First-principles data

r2SCAN+U run on tetragonal Li₂FeF₄ (space group No. 136) finished: maximum atomic magnetic moment μ_max = 3.44 μ_B, saturation magnetisation μ_0M_s = 0.00 T, E(lowest non-FM order) − E(FM) = -1 meV per magnetic atom
r²SCAN run on orthorhombic Sr₃GaO₂ (space group No. 59) finished: density = 4.72 g cm⁻³, electronic DOS g(E_F) = 0.17 per eV per atom
r²SCAN run on AgAu2AsS4 (space group I-42m) finished: density = 6.55 g cm⁻³, E_compound − E_competing phases = 175 meV/atom, energy of cohesion = 3.03 eV/atom
r2SCANh run on tetragonal Fe₂In₂Th₄GePO₁₀ (space group No. 99) (remark: the magnetic order is undecided) finished: maximum atomic magnetic moment μ_max = 3.01 μ_B, saturation magnetisation μ_0M_s = 0.00 T, E(lowest non-FM order) − E(FM) = -186 meV per magnetic atom
r2SCAN+U run on ErNi2ScO5 (space group P21/c) (remark: 4f moments left out) finished: net magnetic moment μ = 0.00 μB/atom
r²SCAN run on tetragonal SrPrMn₂As₂N (space group No. 107) finished: current spin polarization along the optimal direction = 12 %, largest altermagnetic band splitting = 1.56 eV, average altermagnetic (AM) splitting of opposite-spin bands = 0.420 eV, E(lowest non-altermagnetic order) − E(lowest altermagnetic order) = 4.0 meV per magnetic atom
r2SCAN+U run on monoclinic Cr₂WO₅ (space group No. 15) finished: maximum atomic magnetic moment μ_max = 2.36 μ_B, saturation magnetisation μ_0M_s = 0.00 T, E(lowest non-FM order) − E(FM) = -37 meV per magnetic atom
r2SCAN+rVV10 run on Nb2VS4 (space group Pmmn) finished: average volume per atom = 17.1 Å3/atom
GGA-PBEsol run on hexagonal MgScNb₃VN₆ (space group No. 182) finished: density = 6.66 g cm⁻³, electronic DOS g(E_F) = 0.35 per eV per atom
r²SCAN run on tetragonal Sr₅O₄ (space group No. 129) finished: density = 4.53 g cm⁻³, E_compound − E_competing phases = 43 meV/atom, energy of cohesion = 4.86 eV/atom, electronic DOS g(E_F) = 0.09 per eV per atom
r2SCAN+rVV10 run on triclinic LaNbF₇ (space group No. 2) finished: average volume per atom = 13.8 Å3/atom
DFT (r2SCAN) run on orthorhombic ZnNiRuO₄ (space group No. 74), start: r²SCAN finished: band gap of the r2SCAN starting point for G0W0 = 0.37 eV
r²SCAN run on FeH (space group Fm-3m), (111) surface finished: workfunction = 4.92 eV
r²SCAN run on monoclinic Ti₂VCoZnSi (space group No. 11) finished: maximum atomic magnetic moment μ_max = 1.08 μ_B, saturation magnetisation μ_0M_s = 0.00 T, unsigned degree of spin polarisation at E_F = 0.00 %
r²SCAN run on tetragonal Co₂Ti₃N₃ (space group No. 139) finished: maximum atomic magnetic moment μ_max = 1.78 μ_B, saturation magnetisation μ_0M_s = 0.49 T, unsigned degree of spin polarisation at E_F = 15 %, E(lowest non-FM order) − E(FM) = 8 meV per magnetic atom
r2SCAN+rVV10 run on trigonal Pt₂Ga₂Te₅ (space group No. 164) finished: density = 8.23 g cm⁻³, E_compound − E_competing phases = 22 meV/atom, energy of cohesion = 3.86 eV/atom, electronic DOS g(E_F) = 0.23 per eV per atom